Calculated properties

Compound; Symmetry; Case; Theory; Remark; Result
Mg4Pd3; R-3; Ag incorporated on the Pd sublattice (Ag_Pd), 1 in every 12 substituted; PET-OMat-S (machine-learned potential); -; substitution energy E_sub 0.9 eV
BaCaCuAl; R3m; -; rev-vdW-DF2; -; DOS within ~0.4 eV of EF 0.927 states/eV per atom
In3GaAs3Sb; Amm2; -; TPSSh; -; "calculated maximum gap around the Fermi energy 0.227 eV; calculated HOMO-LUMO energy gap ΔEHL 0.227 eV"
PtSeO3; P21/m; -; r2SCAN+rVV10; -; ΔHf -0.7 eV/atom
Ag12Ga3Sn; P4/mmm; Si substituting for Ga (site 2 of 2), 1 in 6; DFT-HSE06; -; substitution energy E_sub 1.0 eV
Y10Ga3Sb3; P-62m; neutral H interstitial (H_i), 32-atom supercell; DFT-r2SCAN; -; largest atomic shift in the host crystal 0.066 Å
CsTiSeS2(100) surface; P-1; slab thickness = 21.5 Å; DFT-r2SCAN; -; specific surface energy 0.3 J/m2
LaYSbO2; I4mm; -; MVS; -; DOS within ~0.4 eV of EF 0.156 states/eV per atom
Ga7AlP4As4; P3m1; Ge incorporated on the As sublattice (Ge_As) (site 4 of 4), 25% Ge doping; DFT-r2SCAN; -; "length of lattice vector a 3.901 Å; c lattice constant 26.14 Å; average of the 4 shortest interatomic distances from the doping site 2.491 Å; volume change per atom 0.129 %"
RuTlF6; R-3; Pd incorporated on the Ru sublattice (Pd_Ru), 1 in every 4 substituted; DFT-r2SCAN; -; "total spin moment ms of the cell 8 μB; maximum atom-resolved spin moment 1.785 μB"
CoPdZrSi2; F222; -; DFT-r2SCAN; -; atomic volume 15 Å3/atom
PbSn4Se5; C2/m; -; DFT-PBEsol; -; lowest Γ-point phonon frequency excluding acoustic modes (imaginary reported as negative) 29.55 cm⁻¹
barytocalcite BaCaC2O6; -; S incorporated on the O sublattice (S_O) (site 4 of 4), 1 in every 24 substituted; DFT (LDA); -; "calculated maximum gap around the Fermi energy 4.040 eV; calculated HOMO-LUMO energy gap ΔEHL 4.040 eV"
Li3Ta3O8N; P-1; close pair; PET-OMat-S (machine-learned potential); -; pair interaction energy (negative = attractive) -1.174 eV
RuTlOCl4; -; neutral vacant Cl site (Va_Cl) in a sheet, 28-atom supercell, elemental reference states; r2SCAN+SOC; -; formation enthalpy 1.4 eV
Mg5AgSn4; P4/mmm; neutral Mg on the Sn site (Mg_Sn) (site 1 of 2), 40-atom supercell, elemental reference states; DFT-r2SCAN; doubtful; formation enthalpy -0.1 eV
PdCuIn4; I422; -; EV93; doubtful; DOS within ~0.2 eV of EF 0.382 states/eV per atom
Tl5F3Br2; C2/m; O substituting for F (4-fold site), 1 in 9; DSH; -; "calculated HOMO-LUMO energy gap ΔEHL 1.957 eV; total spin moment ms of the cell 1 μB; maximum atom-resolved spin moment 0.432 μB"
Ca6Cu6AsP3Sb2; P-6; -; N12; doubtful: it includes the strain energy of another functional's geometry; ΔHf -0.7 eV/atom
BaPb2Zr3O9; C2; -; DFT-r2SCAN; doubtful; electron band mass 0.70 m0
ZrTaIr2; P4/mmm; (110) surface, 6.3 Å film; DFT-HSE06; doubtful: it includes the strain energy of another functional's geometry; specific surface energy 2.4 J/m2
Pd2Ge; P31m; Sn incorporated on the Pd sublattice (Sn_Pd) (11-fold site), 1 in every 18 substituted; AM05; -; DOS within ~0.4 eV of EF 0.251 states/eV per atom
Cd4HgS2Se3; P1; -; DFT-HSE06; -; "length of lattice vector a 4.276 Å; b lattice parameter 6.043 Å; c lattice constant 11.32 Å"
SrAuCuGe2; I-4m2; (100) surface, 4.3 Å film; r2SCAN+SOC; -; workfunction 3.6 eV